Calculations on gaseous InH2(hmds) (name: (bis(trimethylsilyl)amido)dihydridoindium) with binary-encounter-Bethe (BEB) theory on Hartree-Fock orbitals with an ωB97M-V threshold (remark: not checked against measurements) yield a total electron impact ionisation cross-section at 10 eV of 0.316 Å², a total electron impact ionisation cross-section at 12 eV of 0.986 Å², a total electron impact ionisation cross-section at 15 eV of 3.49 Å², a total electron impact ionisation cross-section at 20 eV of 10.5 Å², a total electron impact ionisation cross-section at 30 eV of 20.2 Å² and a total electron impact ionisation cross-section at 50 eV of 28.2 Å².
With r2SCAN on HSE06 geometries, we obtain for Co$_{\mathrm{Ga}}$ in ZnGaInO$_{4}$ [P2/m, No. 10] (Ga and Zn ordered in rows, charge 0, spin 2, about Cs symmetry, nucleus: Co with 5 O at 1.87 to 2.16 Å, part of the defect and with the most spin) (remark: transition-metal guests' couplings missed their lab check; the orbital term is left out, and may be large; in a test radical the isotropic part was over 25% off the all-electron value) an A$_{iso}$(⁵⁹Co) of -131 MHz and a b(⁵⁹Co) (defined by A$_{∥}$ = a + 2b) of 38.5 MHz.
Calculations on wurtzite AlN with Ga on 16.7% of the cation sites (stress-free, one quasi-random Al40Ga8N48 cell) with r2SCAN+rVV10 yield an effective coordination number of aluminum of 4.0, an average bond distance of Al to its bonded neighbors of 1.890 angstrom, an effective coordination number of gallium of 4.0, an average bond distance of Ga to its bonded neighbors of 1.942 angstrom, an effective coordination number of nitrogen of 4.0 and an average bond distance of N to its bonded neighbors of 1.897 angstrom.
Calculations on the gas-phase reaction Zn(N(CH3)2)(C2H5) → ZnH(C2H5) + CH3NCH2 with ωB97M-V//PBE0-D3(BJ) (remark: this method missed its lab check on main-group barriers) yield an activation enthalpy ΔH‡ at 298 K, one step of 172.7 kJ/mol.
With r2SCAN, we obtain for Ga$_{\mathrm{Al}}$ in Al$_{2}$Cu [I4/mcm, No. 140] (rich limits from the elemental reference phases or the onset of spontaneous vacancy formation, neglecting secondary compound phases) (remark: not checked against measurements) a solution energy of Ga under Cu-rich conditions, relative to bulk Ga of -0.01 eV and a solution energy of Ga under Al-rich conditions, relative to bulk Ga of 0.23 eV.
With HSE06 on r2SCAN geometries, we obtain for an O atom (bonded to 2 In, 1 Ga and 1 Zn; 3.07 Å from the defect) at an O vacancy (charge +2; the missing O was bonded to 1 Ga and 3 Zn; nearest metals Zn at 2.2 Å, Zn at 2.4 Å, Ga at 2.7 Å, Zn at 2.9 Å and In at 3.5 Å) in In-Ga-Zn oxide (amorphous, 1:2:1 metal atomic ratio) (remark: such values missed their lab check; a learned potential made the glass) an oxygen-17 quadrupolar coupling C_Q of 1.69 MHz.
With RPBE//rev-vdW-DF2, we obtain for the reaction Mo((CH3)3CN)2(N(CH3)2)(NH3)* → Mo((CH3)3CN)2(N(CH3)2)* + NH3* on Mo/N-terminated β-Mo2N(001) (remark: the program warned about an electronic state; the barrier may be too low, as DFT didn't follow the whole path) an activation barrier relative to the adsorbed reactant of 0.20 eV.
Calculations on V$_{\mathrm{Si}}$ in zinc-blende SiGe (an ordered alloy, charge -2, spin 1, about C3v symmetry, nucleus: Si with 4 Ge at 2.40 to 2.44 Å, 4.45 Å from the atom with the most spin, mean of 3 alike) with HSE06 (remark: the ground state is unsure; rough, as it's sensitive to the k-mesh; the isotropic part lacks core polarization) yield an eigenvalue of A(²⁹Si) closest to zero of -4.35 MHz, a ²⁹Si A-tensor principal component of second-largest magnitude of -4.40 MHz and a silicon-29 hyperfine interaction along the principal axis of strongest coupling of -7.52 MHz.
With r2SCAN with spin–orbit coupling + Boltzmann transport, we obtain for LuSi [Cmcm, No. 63] (remark: the same calculation in r2SCAN missed its lab check) a phonon-limited electron mean free path at 295 K along the a axis, calculated as ρλ divided by the phonon-limited resistivity of 8.89 nm, a λ$_{b}$ at 295 K, electron mean free path from (ρλ)_b/ρ$_{ph}$,b of 10.0 nm, an electron mean free path in the c direction at 295 K, as the ρλ product over the electron-phonon resistivity of 7.93 nm, an a-axis electron mean free path at 295 K (current-weighted average) of 8.98 nm, a λ$_{e}$ along b (current-weighted, T = 295 K) of 10.4 nm and an electron mean free path along [001], weighted by contribution to the current, at 295 K of 8.63 nm.
Calculations on interstitial carbon at a coherent (111) twin boundary in Cu [Fm-3m, No. 225] with RPBE on r2SCAN geometries (remark: not checked against measurements) yield a defect–fault interaction energy at the energetically preferred fault site, negative if attractive of -0.086 eV.
With RPBE on rescaled r2SCAN geometries, we obtain for the N–N interstitial–interstitial complex in Al [Fm-3m, No. 225] (108-site supercell, pair separation 2.84 Å, 1 common host neighbor, each N coordinated by 4 Al) (remark: not checked against measurements; takes r2SCAN's k-mesh correction, which is too large for this functional; the interaction reaches far, so further shells and periodic images may matter) a binding energy of the complex (positive if association is favoured) of 0.313 eV.
Calculations on GeH(NH$_{2}$) → Ge(NH$_{2}$) + H (gas phase) with r2SCAN-D4//ωB97X-D3(BJ) (remark: not checked against measurements) yield a bond dissociation energy at 0 K of 2.86 eV.
Calculations on an unsupported (101) nanosheet comprising 5 cationic layers of m-ZrO$_{2}$ (P21/c) (before adsorption) with one-shot HSE06 on r2SCAN+rVV10 orbitals and geometries (remark: not checked against measurements; the k-mesh can miss a band edge) yield an ionisation energy (mean of both faces) of 7.36 eV, an EA (average of both surfaces) of 1.71 eV and a theoretical band-gap energy (counting any surface states) of 5.65 eV.
Calculations on the reaction OH* + benzotriazole → C6H4N3* + H2O on a-HfO$_{2}$ with a surface OH coverage of 6.7 per nm² (cell footprint 1.19 nm², gas pressure set to 10 Pa) with transition-state theory on optB88-vdW//r2SCAN+rVV10 (remark: r2SCAN+rVV10 missed its lab check on sticking probabilities; a lower path may exist; one patch of a glass that a learned potential made; other bonds change too) yield an Arrhenius activation energy E$_{a}$ with the adsorbed state as initial state, T = 250 °C of 0.34 eV, a common logarithm of the forward reaction rate coefficient (per second, from the adsorbed state) at 250 °C of 10.1 and a log10(r$_{fwd}$ / s⁻¹) per site at 250 °C, reverse reaction neglected of 4.3.
Calculations on AlMe3 adsorbed on GaN(0001), with OH on three in four of the top Ga atoms and H2O on the rest (0.95 intact molecules per nm²) with RPA@PBEsol//r2SCAN+rVV10 (remark: not checked against measurements; the slab has an unscreened polarization field; counts from the monomer, though the vapour can be largely dimers; the surface is metastable, as it has a lower form; at best metastable, as a reacted form is lower in r2SCAN+rVV10) yield an electronic adsorption energy ΔE$_{ads}$, exothermic negative of -1.04 eV.
Calculations on the reaction F(g) → F(surface) on initially bare Si(100), with buckled dimers (p(2×2)), after adsorbing 10.2 F per nm² (1.18 nm² cell) with rev-vdW-DF2//r2SCAN+rVV10 (remark: r2SCAN+rVV10 missed its lab check on metals; a rebuilt layer, which a real surface needn't reach) yield a mean ΔE$_{rxn}$ from zero up to this coverage of -5.58 eV.